{"compound": "CdMgSe2", "space_group": "Pmc2_1, No. 26", "method": "r2SCAN+rVV10 shifted to the HSE06 gap", "refractive index along the a axis at 589 nm": 2.40, "refractive index nb at 589 nm": 2.40, "refractive index at 589 nm for light polarized along c": 2.41}
{"compound": "FeNiRbF6", "space_group": "P312, No. 149", "method": "r2SCAN+U shifted to the HSE06 gap", "n(E ⊥ c) at 589 nm": 1.47, "refractive index at 589 nm for light polarized along c": 1.45}
{"compound": "Mn5Si2O10", "space_group": "P2_1/c, No. 14", "method": "r2SCAN+U shifted to the HSE06 gap", "refractive index for 589 nm light polarised at an angle of 53° to the a-axis": 1.97, "refractive index nb at 589 nm": 2.01, "principal refractive index at 589 nm (axis inclined 36° to c)": 2.05}
{"compound": "CuInAt4", "space_group": "I-4", "method": "r2SCAN shifted to the HSE06 gap + spin-orbit coupling", "n(E ⊥ c) at 589 nm": 3.00, "refractive index at 589 nm for light polarized along c": 3.15}
{"compound": "C8H10N4NiO6S2", "space_group": "P-1, No. 2", "method": "r2SCAN+rVV10 shifted to the HSE06 gap", "principal refractive index at 589 nm (60° from b)": 1.59, "refractive index for 589 nm light polarised at an angle of 32° to the a-axis": 2.02, "principal refractive index at 589 nm (axis inclined 45° to c)": 2.09}
{"compound": "KAgCeF6", "space_group": "P-3", "method": "r2SCAN shifted to the HSE06 gap", "n(E ⊥ c) at 589 nm": 2.14, "refractive index at 589 nm for light polarized along c": 1.95}
{"compound": "AgBiSnSe3", "space_group": "P21/m", "method": "r2SCAN+rVV10 shifted to the HSE06 gap", "principal refractive index at 589 nm (axis inclined 32° to c)": 4.50, "refractive index for 589 nm light polarised at an angle of 21° to the a-axis": 6.03, "refractive index nb at 589 nm": 6.25}
{"compound": "PuLaS3", "space_group": "Pnma, No. 62", "method": "r2SCAN shifted to the HSE06 gap", "refractive index along the a axis at 589 nm": 2.68, "refractive index nb at 589 nm": 2.69, "refractive index at 589 nm for light polarized along c": 2.87}
{"compound": "CuCoBrCl3", "space_group": "P1", "method": "r2SCAN+U+rVV10 shifted to the HSE06 gap", "principal refractive index at 589 nm (axis inclined 45° to c)": 2.00, "refractive index for 589 nm light polarised at an angle of 21° to the a-axis": 2.15, "principal refractive index at 589 nm (27° from b)": 2.25}
{"compound": "Bi2TbCs3Te6", "space_group": "C2/m, No. 12", "method": "r2SCAN+rVV10 shifted to the HSE06 gap", "n(589 nm, E ⊥ ab)": 3.18, "refractive index nb at 589 nm": 3.90, "refractive index along the a axis at 589 nm": 3.90}
{"compound": "SnGaBaH", "space_group": "P3m1, No. 156", "method": "r2SCAN shifted to the HSE06 gap", "n(E ⊥ c) at 589 nm": 4.90, "refractive index at 589 nm for light polarized along c": 4.14}
{"compound": "USc2Tl3S6", "space_group": "C2/m, No. 12", "method": "r2SCAN shifted to the HSE06 gap", "refractive index nb at 589 nm": 2.28, "refractive index for 589 nm light polarised at an angle of 7° to the a-axis": 2.50, "refractive index (589 nm, nearly ⊥ ab plane)": 2.74}
{"compound": "Tl2AgCuI4", "space_group": "I-42m", "method": "r2SCAN+rVV10 shifted to the HSE06 gap", "n(E ⊥ c) at 589 nm": 2.73, "refractive index at 589 nm for light polarized along c": 2.80}
{"compound": "FeMoO4 (iron(II) molybdate)", "space_group": "P2_1/c, No. 14", "method": "r2SCAN+U shifted to the HSE06 gap", "refractive index for 589 nm light polarised at an angle of 6° to the a-axis": 2.23, "principal refractive index at 589 nm (4° from b)": 2.26, "refractive index (589 nm, nearly ⊥ ab plane)": 2.29}
{"compound": "PtSiP", "space_group": "Pbca, No. 61", "method": "r2SCAN shifted to the HSE06 gap", "refractive index along the a axis at 589 nm": 4.49, "refractive index nb at 589 nm": 4.42, "refractive index at 589 nm for light polarized along c": 4.83}
{"compound": "InNi2SbO6", "space_group": "R3, No. 146", "method": "r2SCAN+U shifted to the HSE06 gap", "n(E ⊥ c) at 589 nm": 2.10, "refractive index at 589 nm for light polarized along c": 2.07}